Simulation summary

Compound	Symmetry	Case	Theory	Remark	Log10 of the permeability in atoms/(m s) (100 °C)	Log10 of the permeability in atoms/(m s) (400 °C)	Log10 of the permeability in atoms/(m s) (800 °C)
Rh	#225	interstitial hydrogen diffusion, H2 pressure of 1 bar, dilute-solution approximation, neglecting tunneling and compound formation	RPBE + harmonic transition-state theory on rescaled r2SCAN geometries and vibrations	the same calculation in r2SCAN missed its lab check on activation energies	9.2	13.8	15.9
Ni2Si	Pnma	C migration by the interstitial mechanism, in the fastest direction, along [010], under 1 bar each of CH4 and H2, as if the solution stayed dilute and no compound formed	RPBE + harmonic transition-state theory on rescaled r2SCAN geometries and vibrations	not checked against measurements	-33.5	-6.4	6.5
Mo	Im-3m	N migration by the interstitial mechanism, under 1 bar each of NH3 and H2, as if the solution stayed dilute and no compound formed	r2SCAN+rVV10 + harmonic transition-state theory on rescaled r2SCAN geometries and vibrations	the same calculation in r2SCAN missed its lab check on diffusivities	-3.1	8.8	14.6
TiAlN2	#141	interstitial fluorine diffusion, F on the N site with that atom kicked out in the ground state, along the fastest diffusion direction, [001], HF and H2 at 1 bar each, assuming a dilute solution and no compound formation	r2SCAN+rVV10 + harmonic transition-state theory on rescaled r2SCAN geometries and vibrations	not checked against measurements; reaching this path from the most stable site may cost more	-57.5	-24.0	-8.5